r²SCAN gives substitutional Ag on the Rh site at the Σ3 (111)[11̄0] symmetric tilt grain boundary of CsCl-type RhAl (substituting on the most compressed Rh site, one solute atom per 0.61 nm²) (remark: not checked against measurements) an impurity segregation energy with respect to a substitutional lattice site in bulk RhAl (negative if bound) of -0.94 eV.
RPBE gives Cu substituting for Rh at the coincidence interface of RhAl(110) with O-terminated α-quartz SiO2(0001) (one solute atom per 1.25 nm², matched at 10:6 surface cells, rotated by 0°, SiO2 strained by 0.9% and -1.1%) (remark: not checked against measurements; an idealized interface, with no sites tried inside the SiO2; the partner has distorted) a segregation energy at the most stable site, relative to a substitutional site in bulk RhAl (negative = favorable segregation) of -2.65 eV.